DFT results

At the r²SCAN+rVV10 level, hexagonal Pt2B in P63/mmc shows a formation energy from the elements of -0.19 eV/atom.

According to vdW-DF3-opt2, rhombohedral La3Te2I2 in R-3m has an atomic volume of 36.4 Å^3/atom.

According to DFT-HSE06, wurtzite BeSe has a theoretical minimum direct energy gap of 4.98 eV and a theoretical SOC-corrected band gap of 3.96 eV. In the lab, BeSe (F-43m) shows a band gap of 4.0 eV. In the lab, BeSe (zincblende, F-43m) shows a smallest direct gap of 5.5 eV (direct gap at zone centre).

According to DFT-r2SCAN, triclinic Pb5Zn2F14 in P-1 has an atomic volume of 15.0 Å^3/atom.

At the band alignment in G0W0 (on r²SCAN's bands) level, a (110)-oriented tetragonal Bi2ZnTiO6 surface in I4mm shows an IP (G0W0, most stable surface) of 6.23 eV and an EA (G0W0) of 3.48 eV.

According to r²SCAN+rVV10, rhombohedral Sb2Se2S in R-3m has a magnetic moment per atom of 0.00 Bohr magnetons per atom.

At the PBE surface energies in the Wulff construction level, YZn (B2) with Zn richness of 0.8 shows a percentage of exposed {100} facets of 11.8 %.

According to DFT-HSE06, LiIO2Cl2 in Cmcm has a theoretical minimum direct energy gap of 3.57 eV.

At the vdW-DF3-opt2 level, hexagonal RhSeI in P63mc shows an atomic volume of 24.2 Å^3/atom.

According to DFT-r2SCAN, Mg2Ni6B in Fm-3m has a formation energy from the elements of -0.23 eV/atom.

According to r²SCAN+rVV10, a (100)-oriented monoclinic BiSCl surface in P21/m has a surface energy σ of 0.21 J m⁻².

According to r²SCAN+rVV10, the (001) surface of CaO2 in I4/mmm has an ionisation energy of 5.67 eV.